Calculations on the Ti-Cu-Ag compound TiCuAg (space group P4/nmm, no. 129) with DFT (r2SCAN) yield a shear modulus of elasticity of 45.3 GPa, a Young's modulus E of 121 GPa, a Poisson's ratio of 0.34, a crystal density of 7.94 g/cm^3, a B of 124 GPa and a Ranganathan–Ostoja-Starzewski anisotropy index of 1.4.